{"formula": "the gas-phase protolysis Ti(CH3)Cl3 + H2O2 → Ti(CH3)(OOH)Cl2 + HCl", "xc": "ωB97X-D3(BJ)", "change in entropy from reactants to products at 298 K and 1 bar [J/(mol K)]": -11.7, "ΔZPE_rxn [kJ mol⁻¹]": -8.6}
{"formula": "a-In–Ga–Zn–O with cation ratio In:Ga:Zn = 1:4:1", "case": "Ga atom (bonded to 5 O at 1.85 to 2.15 Å), quenched structure 5, no defects", "xc": "HSE06 on r2SCAN geometries", "remark": "such values missed their lab check; a learned potential made the glass", "gallium-71 quadrupolar coupling C_Q [MHz]": 13.5}
{"formula": "hydrogenated amorphous silicon carbonitride (a-SiCN:H, 21 at.% H, Si₄₆N₃₂C₂₆H₂₈ cell)", "case": "reaction Si-H + HBr → Si-Br + H2 of one molecule with one Si-H bond, at one 1.49 Å bond picked for a low transition state, with the attacked Si bonded to H at 1.49, N at 1.81, C at 1.94 and C at 2.13 Å, and the leaving H to 1 Si", "xc": "r2SCAN+rVV10", "remark": "the glass is a bond-switching model; this glass's gap and easiest reactions may be those of defects; the highest of 2 saddles", "change in zero-point energy from the isolated gas molecule and empty glass to the transition state [eV]": 0.02}
{"formula": "reaction AlH3(N(CH3)3)* → AlH3* + N(CH3)3* on Ru(0001) precovered with 1.3 hfac per nm²", "case": "1.59 nm² cell, hfac: hexafluoroacetylacetonate", "xc": "rev-vdW-DF2", "remark": "this method missed its lab check on clean surfaces' barriers", "apparent activation energy relative to the gas-phase reactant [eV]": -2.73}
{"formula": "a-In-Ga-O (cation ratio In:Ga = 1:1)", "case": "In atom (bonded to 5 O; 3.53 Å from the defect) at interstitial H (charge -1; as H on metal; nearest metals Ga at 1.5 Å, In at 2.0 Å, In at 2.8 Å, Ga at 3.1 Å and In at 3.5 Å)", "xc": "r2SCAN meta-GGA", "remark": "such values missed their lab check, which had only other elements; a learned potential made the glass; usually not the lowest form at this charge", "¹¹⁵In C_Q [MHz]": 311, "quadrupolar asymmetry parameter ηQ": 0.45}
{"formula": "a-Ga-Zn-O (cation ratio Ga:Zn = 2:1)", "case": "O atom (neighbours Ga at 1.83 Å (which has 4 O), Ga at 1.88 Å (4 O), Ga at 1.94 Å (3 O); 3.88 Å from the defect) at an O vacancy holding one H (charge -1; as H on metal; the missing O was bonded to 2 Ga and 2 Zn; nearest metals Ga at 1.6 Å, Ga at 2.1 Å, Zn at 2.4 Å, Zn at 3.3 Å and Zn at 3.4 Å)", "xc": "LAK on r2SCAN geometries", "remark": "such values missed their lab check; a learned potential made the glass; metals trap two of the electrons; includes a lasting rearrangement of the glass", "¹⁷O quadrupole coupling constant (C_Q) [MHz]": 5.44, "quadrupolar asymmetry parameter ηQ": 0.15}
{"formula": "the reaction SiFCH3* → CH3* + SiF* on Si-terminated Mo5Si3(110)", "xc": "r2SCAN+rVV10//rev-vdW-DF2", "remark": "not checked against measurements", "reaction energy with each species adsorbed separately [eV]": 0.35}
{"formula": "Hf-O hydrolysis step in acidic wet etching of HfO₂ (modeled by the Hf(OH)F₂-OHf(OH)₃ cluster) with aqueous H₃O⁺", "case": "3 extra explicit H2O, [etchant] = 1 M, hydrolysis pathway", "xc": "r2SCAN-D4/SMD//B3LYP-D4", "remark": "this method missed its lab check; the change with temperature is unreliable; the metal has fewer neighbors than in many solids, so may react far more easily than its film; the metal may hold too few waters; ωB97M-V's barriers on metals are below measured ones; forms with a further bridge, which can be much lower, were left out", "base-10 logarithm of the per-bond Eyring rate in s⁻¹ at 80 °C and an etchant concentration of 1 mol L⁻¹": 3.2, "base-10 logarithm of the per-bond Eyring rate in s⁻¹ at 160 °C and an etchant concentration of 1 mol L⁻¹": 5.0}
{"formula": "surface dissociation step HCHO* + * → CH₂* + O* on Co/Si-terminated CoSi₂(110)", "xc": "optB88-vdW//rev-vdW-DF2", "remark": "the same calculation in rev-vdW-DF2 missed its lab check", "activation energy from the adsorbed reactant [eV]": 0.70, "apparent activation energy relative to the gas-phase reactant [eV]": -1.32}
{"formula": "amorphous In-Ga oxide (In:Ga = 1:5)", "case": "O atom (neighbours Ga at 1.77 Å (which has 4 O), Ga at 1.82 Å (3 O); 2.96 Å from the defect) at an O vacancy (charge 0; the missing O was bonded to 3 Ga; nearest metals Ga at 1.5 Å, Ga at 1.5 Å, Ga at 3.4 Å, Ga at 3.7 Å and Ga at 3.7 Å)", "xc": "LAK ΔSCF on r2SCAN geometries", "remark": "not checked against measurements; a learned potential made the glass; includes a lasting rearrangement of the glass", "XPS chemical shift ΔEb of the O 1s level relative to its mean in the defect-free film [eV]": -1.39}
{"formula": "4H-SiC", "sg": "P63mc", "case": "Ga on Si's site next to interstitial F, in its lowest form at each charge", "xc": "r2SCAN meta-GGA", "remark": "not checked against measurements", "relaxation volume of the defect with charge 0 [Å^3]": 14.3, "slope of the defect formation energy versus biaxial strain in the (001) plane (tensile positive) for charge state 0 [meV/%]": -196, "strain derivative of the defect formation energy for uniaxial stress along [100] (tensile strain positive), charge state 0, minimum over defect orientations [meV/%]": -93, "strain derivative of the defect formation energy for uniaxial stress along [100] (tensile strain positive), charge state 0, maximum over defect orientations [meV/%]": -72}
{"formula": "gaseous SnFCl3", "case": "name: trichlorofluorotin", "xc": "binary-encounter-Bethe (BEB) theory on G0W0 levels//ωB97X-D3(BJ)", "remark": "not checked against measurements", "electron kinetic energy at the ionisation cross-section peak (E_peak) [eV]": 75}
{"formula": "monoclinic HfO2", "sg": "P21/c", "case": "interstitial Fe, net spin 3 μB at charge +1 and 2 μB at charge 0", "xc": "DD-r2SCAN", "remark": "one vibration describes it poorly; such values missed their lab check", "Huang-Rhys parameter for charge state +1, from the relaxed geometry of charge state 0": 62, "effective mode energy in charge state +1, one-dimensional +1/0 configuration coordinate [meV]": 14, "effective mode energy in charge state 0, one-dimensional +1/0 configuration coordinate [meV]": 17}
{"formula": "non-crystalline Ga₂O₃", "case": "O atom (bonded to 3 Ga; 3.04 Å from the defect) at interstitial H (charge -1; as H on metal; nearest metals Ga at 1.5 Å, Ga at 2.4 Å, Ga at 3.1 Å, Ga at 3.2 Å and Ga at 3.3 Å)", "xc": "r2SCAN meta-GGA", "remark": "such values missed their lab check; a learned potential made the glass; usually not the lowest form at this charge", "¹⁷O quadrupole coupling constant (C_Q) [MHz]": 5.59, "quadrupolar asymmetry parameter ηQ": 0.88}
{"formula": "bixbyite In2O3", "sg": "Ia-3", "case": "Zr on In's site next to interstitial F, charge +1, spin 1/2, on the In site with 6 O at a mean 2.19 Å, about C1 symmetry, nucleus: O with 4 In at 2.13 to 2.23 Å, 2.62 Å from the atom with the most spin", "xc": "r2SCAN on HSE06 geometries", "remark": "a lower, rearranged state exists; in a test radical the isotropic part was over 25% off the all-electron value", "¹⁷O isotropic hyperfine coupling constant [MHz]": -16.8, "¹⁷O anisotropic hfi parameter (A∥ − a)/2 [MHz]": -17.4}
{"formula": "bare anatase TiO2(101)", "case": "surface Ti atom (bonded to 5 O, and to S of the adsorbate; 0.8 Å below the adsorbate-free surface's top heavy atom) beside intact adsorbed BuSH, coverage 0.86 per nm²", "xc": "r2SCAN on r2SCAN+rVV10 geometries", "initial-state Bader charge of Ti (no core hole) [e]": 2.26, "Bader charge on core-ionised Ti, counting the hole's positive charge [e]": 2.04}
{"formula": "hexagonal lanthanum oxide", "sg": "P3̄m1", "case": "substitutional Sb on the La site (Sb_La), charge -1, spin 1/2, about Cs symmetry, nucleus: La with 7 O at 2.36 to 2.79 Å, 3.48 Å from the atom with the most spin, mean of 2 alike", "xc": "PBEsol on HSE06 geometries", "remark": "this charge is never the stable one; the isotropic part lacks core polarization", "isotropic hyperfine constant a_iso of ¹³⁹La [MHz]": 10.4, "axial component T of the ¹³⁹La A-tensor (A∥ = a_iso + 2T) [MHz]": 4.56}
{"formula": "a single Hf adatom at an A step (with a square microfacet) of Pd(111)", "xc": "transition-state theory on r2SCAN+rVV10 with PBEsol's prefactor", "remark": "this method missed its lab check on barriers; the adatom is metastable, as it's lower once it enters or rearranges the surface; the slab's magnetism may be an artefact", "step-down hop rate per path at 25 °C [s⁻¹]": 5.1e-13, "step-down hop rate per path at 100 °C [s⁻¹]": 4.4e-08, "step-down hop rate per path at 250 °C [s⁻¹]": 0.019, "step-down hop rate per path at 400 °C [s⁻¹]": 25}
{"formula": "Al(N(CH3)2)2(hfac) adsorbed on Al/Cu-terminated η2-CuAl(001) (axes b < c < a)", "case": "hfac: hexafluoroacetylacetonate", "xc": "rev-vdW-DF2", "ΔZPE_ads [eV]": 0.01, "Bader net charge Q_ads [e]": -2.03, "work function shift on adsorption at 1 adsorbate per 1.48 nm² [eV]": 0.20, "highest adsorbate normal-mode frequency (harmonic approximation) [cm⁻¹]": 3100}
{"formula": "otherwise clean Si₀.₅Ge₀.₅(001)(2×1) of an unrelaxed epilayer lattice-locked to silicon, −2.0% biaxial strain", "case": "reaction BCl2* → BCl* + Cl* (decomposition of an adsorbed fragment; the group's Cl moves to a surface Si atom that is two bonds from its site, and its B atom bonds to a surface Ge atom that is two bonds from its site) at the two atoms of one dimer (Si-BCl2 and Si-Cl), 2.36 nm² supercell", "xc": "HSE06-D3(BJ)//r2SCAN+rVV10", "remark": "not checked against measurements; a state with two lone dangling bonds may have a lower, spin-polarized form; one random arrangement of the alloy", "reaction energy (negative = exothermic) [eV]": 0.34}
{"formula": "gaseous RhO2", "case": "name: rhodium dioxide", "xc": "PBE0-D3(BJ)//ωB97X-D3(BJ)", "electron affinity E(optimized neutral) − E(optimized anion) [eV]": 2.57}
{"formula": "CN/CoAl(110) adsorption system (Al/Co-terminated, 6.6 AlCl/nm² preadsorbed)", "case": "supercell area of 0.91 nm²", "xc": "rev-vdW-DF2", "remark": "an adsorbed state may be short-lived", "closest C(ads)–Co(surf) contact [angstrom]": 1.84, "closest C(ads)–Al(surf) contact [angstrom]": 2.49, "d(C–N) in the adsorbate [angstrom]": 1.21}
{"formula": "bare GaN(10-10)", "case": "reaction NH3 → NH2* + H* (dissociative adsorption), 0.99 nm² cell", "xc": "transition-state theory on ωB97M-V//r2SCAN+rVV10", "remark": "r2SCAN+rVV10 missed its lab check on barriers", "log10 of the rate constant in s⁻¹ from the adsorbed state at 100 °C": 10.5, "log10 of the rate constant in s⁻¹ from the adsorbed state at 200 °C": 10.9, "log10 of the rate constant in s⁻¹ from the adsorbed state at 300 °C": 11.3, "log10 of the rate constant in s⁻¹ from the adsorbed state at 400 °C": 11.5}
{"formula": "Si–N bond cleavage in Si(CH₃)(OH)₂-NHSiH₃ (SiCN cluster model) by OH⁻ and N(CH₃)₄⁺ in aqueous solution", "case": "reactants plus 3 explicit H2O, preformed etchant complex conc. 1 M, associative mechanism", "xc": "ωB97M-V/SMD//B3LYP-D4", "remark": "this method missed its lab check; the change with temperature is unreliable; ωB97M-V's Si-N barriers are far below those from measured etch rates", "largest free energy barrier at 80 °C measured from the reactants or any preceding minimum [kJ mol⁻¹]": 74.2, "log10 k (Eyring, per bond, k in s⁻¹, 80 °C, 1 M preassociated etchant)": 1.9}